First-principles data

Compound & Case & Theory & Remark & Quadrupole coupling C_Q of ¹⁷O [MHz] \\
\hline
low-density amorphous structure of InGaZnO$_4$ at 5.24 grams per cubic centimetre & O atom (bonded to 3 In and 1 Zn; 2.75 Å from the defect) at an O vacancy holding two H (charge 0; as two H on metals; the missing O was bonded to 2 In and 2 Zn; nearest metals Zn at 2.1 Å, In at 2.2 Å, Zn at 2.6 Å, In at 3.2 Å and Ga at 3.4 Å) & LAK on r2SCAN geometries & such values missed their lab check; a learned potential made the glass; includes a lasting rearrangement of the glass & 2.23 \\